First-principles data

Zr3Ga2 in P4/mbm, (100) surface, 10.9 Å film | GGA-PBEsol | N(E) within ~0.2 eV of E_F: 1.279 states/eV per atom